Computed values

## LiScTi<sub>2</sub>O<sub>6</sub> (Pmc2<sub>1</sub>, #26)
DFT-HSE06 results
calculated VBM–CBM gap: 4.9 eV

## NaPb<sub>2</sub>IO<sub>6</sub> (Fm-3m, #225)
DD-r2SCANH with spin-orbit coupling results
excess of the smallest direct bandgap over the fundamental bandgap at the DD-r2SCANH level: 0.00 eV

## PbIBr (Pnma)
HSEsol results
total magnetic moment per atom: 0.0 μB/atom

## CsBr (F-43m)
r2SCAN+rVV10 results
ΔH<sub>f</sub>: -1.8 eV per atom
lab value: CsBr (Pm-3m): formation enthalpy = -394.6 kJ/mol (298 K)

## goethite (FeO(OH)) (Pnma)
r2SCAN+U+V (U and V by linear response) results
highest r2SCAN+U+V on-site magnetic moment: 3.97 μ_B

## NaLi<sub>2</sub>GaP<sub>2</sub> (P-4m2, #115)
an optimally tuned hybrid (PBE-based, with a spin-orbit correction) results
min. direct gap minus E<sub>g</sub> (optimally tuned hybrid DFT): 0.00 eV

## Fe<sub>4</sub>BeP (I422, #97)
DFT-PBE results
maximum on-site magnetic moment: 2.05 μ_B
μ<sub>0M</sub>: 1.46 T
Fermi-level spin polarization magnitude: 43 %
lowest energy among non-FM spin configurations, referenced to FM: 86 meV per magnetic atom

## RbNa<sub>2</sub>H<sub>3</sub> (Immm, #71)
DFT-HSE06 results
calculated E<sub>g</sub>^dir: 4.17 eV

## PaRuSbAs (P4/nmm)
DFT-PBE results
total magnetic moment per atom: 0.0 μB/atom

## Tb3BiO6 (R3)
DFT-r2SCAN results
crystal density: 8.54 g/cm³
energy relative to competing phases: 71 meV/atom

## (S4)(PF6)2 (P-1)
DFT-r2SCAN results
total magnetic moment per atom: 0.0 μB/atom

## B1 MnO
DFT-r2SCAN results
maximum on-site magnetic moment: 4.17 μ_B
μ<sub>0M</sub>: 0.00 T
lowest energy among non-FM spin configurations, referenced to FM: -116.5 meV per magnetic atom
lab value: ordered moment = 5 μB (for Mn, neutron diffraction)

## Mg2FeH5 (I4/mmm)
DFT-r2SCAN results
ΔH<sub>f</sub>: -0.3 eV per atom

## NiBe<sub>2</sub>B<sub>2</sub> (I4/mmm, #139)
DFT-r2SCAN results
ΔH<sub>f</sub>: 0.3 eV per atom

## Ba(OH)Cl·H<sub>2</sub>O (P2<sub>1</sub>/m, #11)
DFT-r2SCAN results
volume per atom: 14 Å³ per atom

## LiUN<sub>2</sub> (I4<sub>1</sub>/amd, #141)
DFT-r2SCAN results
bulk modulus: 161 GPa

## Mg<sub>2</sub>NBr (P4/nmm, #129)
DFT-r2SCAN results
crystal density: 3.34 g/cm³
cohesive energy: 3.45 eV per atom

## U<sub>2</sub>Hf (P6<sub>3</sub>/mmc, #194), spin polarization neglected
DFT-r2SCAN results
bulk modulus: 116 GPa

## Li6Pt2Sn (P6/mmm)
DFT-r2SCAN results
ΔH<sub>f</sub>: -0.5 eV per atom

## La<sub>2</sub>MgGa<sub>2</sub> (P4/mbm, #127)
DFT-r2SCAN results
ΔH<sub>f</sub>: -0.5 eV per atom

## Zn2Mn3O8 (C2/m)
DFT-PBE results
calculated E<sub>g</sub>^dir: 1.22 eV

## Mg<sub>3</sub>Hf<sub>2</sub>Nb<sub>2</sub>S<sub>8</sub> (Cm, #8)
DFT-r2SCAN results
total magnetic moment per atom: 0.0 μB/atom

## Ba2MnTeO6 (Fm-3m)
DFT-PBE results
ΔH<sub>f</sub>: -2.0 eV per atom

## BaSrNiWO<sub>6</sub> (F-43m, #216)
r2SCAN+U results
volume per atom: 13 Å³ per atom